Calculated properties

Crystal & Symmetry & Case & Functional & Average isomer shift relative to CaSnO$_{3}$ or SnO$_{2}$ [mm/s] \\
\hline
Sn3Br5F & C2/m & 119Sn Mössbauer spectrum & r2SCAN+rVV10 & 4.14 \\
Ba2RhAu3Sn4 & P-4m2 & 119Sn Mössbauer spectrum & r²SCAN & 2.01 \\
CaEuRh$_{2}$Sn$_{4}$ & Amm2 & Mössbauer hyperfine parameters of 119Sn & r²SCAN & 1.86 \\
Ba$_{2}$Ir$_{3}$PdSn$_{4}$ & P-4m2 & Mössbauer hyperfine parameters of 119Sn & r²SCAN & 1.74 \\
V$_{12}$CrSn$_{3}$ & Pmmm & Mössbauer hyperfine parameters of 119Sn & r²SCAN & 1.46 \\
PbSn$_{3}$S$_{6}$ & P2$_{1}$/m & Mössbauer hyperfine parameters of 119Sn & r2SCAN+rVV10 & 1.95 \\
LiHoSn & P63mc & 119Sn Mössbauer spectrum & r²SCAN & 1.74 \\
YPd$_{15}$Sn$_{4}$ & P4/mmm & Mössbauer hyperfine parameters of 119Sn & r²SCAN & 1.72 \\
Sn$_{2}$P & Cmcm & Mössbauer hyperfine parameters of 119Sn & r²SCAN & 2.66 \\
Ca2NiRhSn4 & Amm2 & 119Sn Mössbauer spectrum & r²SCAN & 1.93 \\
MgIr4Sn6 & I-42m & 119Sn Mössbauer spectrum & r²SCAN & 1.75 \\
SnP$_{2}$N$_{4}$ & Cmm2 & Mössbauer hyperfine parameters of 119Sn & r²SCAN & 3.09 \\